A (0001) slab of TiW3 (R-3m, no. 166) (3.7 Å thin film) was studied in r2SCAN, where its surface energy equals 3.2 J/m².